DFT results

crystal	case	method	remark	result
N out-diffusion at Si-terminated TaSi₂(101̄2)	1.0 N atoms/nm², from the lowest-energy site at a depth of 2.15–4.3 Å to the lowest-energy site within 2.15 Å below the surface	r2SCAN+rVV10 on rescaled rev-vdW-DF2 geometries	not checked against measurements; the saddle leads to a state with a displaced host atom	overall barrier (without zero-point energy) 0.46 eV
otherwise clean In₀.₂₅Ga₀.₇₅N(101̄0) surface	reaction Mg(C5H5)2(g) + NH2* → NH(MgC5H5)* + C5H6(g) (exchange with a surface group; the two bonds swap partners) at a surface Ga atom, H* on an N next to the site, 1.39 nm² cell	rev-vdW-DF2//r2SCAN+rVV10	not checked against measurements; a higher saddle may lie on the way; a lower path may exist; one random arrangement of the alloy; the saddle covers only a later part of the step	overall barrier (largest rise from any state to a later one, desorption included) 2.00 eV
H diffusion into the Cu(111) surface	2.0 H/nm², most stable site at depth ≤ 2.15 Å → most stable site at 2.15–4.3 Å depth	RPBE on rescaled rev-vdW-DF2 geometries	-	overall barrier (without zero-point energy) 0.33 eV
amorphous Al₂O₃ slab with an areal density of 7.2 OH per nm²	etch step *Al + *OH + HBr(g) → *Al-Br + H2O(g) (HBr turning OH into H2O), periodic surface cell, 1.11 nm² in area	r2SCAN+rVV10	not checked against measurements; a better way to the gas may need less; a higher saddle may lie on the way; a lower path may exist; one patch of a glass that a learned potential made; other bonds change too; the saddle covers only a later part of the step; the surface is metastable, as it has a lower form	overall barrier (largest rise from any state to a later one, desorption included) 0.55 eV
outward diffusion of F at the Rh(111) surface	1.8 F atoms/nm², from its most stable site 2.15 to 4.3 Å deep to that on the surface	rev-vdW-DF2	not checked against measurements; metastable, as a structure with a displaced host atom lies lower; a lower minimum on the inner side makes the barrier from there higher; the saddle leads to a state with a displaced host atom	overall barrier (without zero-point energy) 1.62 eV; zero-point correction to the barrier -0.02 eV; rate prefactor (300 °C) 7.6e+12 s⁻¹
near-surface H diffusion into the Al-terminated Al₃Ti(110) slab	1.4 × 10¹⁴ H atoms/cm², from the preferred adsorption site to the preferred site up to 2.15 Å below the surface	RPBE on rescaled rev-vdW-DF2 geometries	not checked against measurements	overall barrier (without zero-point energy) 0.51 eV
N diffusion into the W(110) surface	3 N adatoms per cell (5.3 per nm²), the least tightly bound one going from its lowest-energy adsorbed state to its lowest-energy absorbed state up to 2.15 Å deep, the rest staying on the surface	RPBE on rescaled rev-vdW-DF2 geometries	not checked against measurements	overall barrier (without zero-point energy) 2.74 eV
hydroxylated monoclinic HfO₂(1̄11) with 2.3 terminal and 2.3 bridging OH/nm²	reaction O-H* + Hf(OtBu)4 → O-Hf(OtBu)3* + tBuOH (first ligand exchange), slab model with a 1.31 nm² lateral cell	r2SCAN+rVV10	this method missed its lab check on barriers; a higher saddle may lie on the way	overall barrier (largest rise from any state to a later one, desorption included) 1.53 eV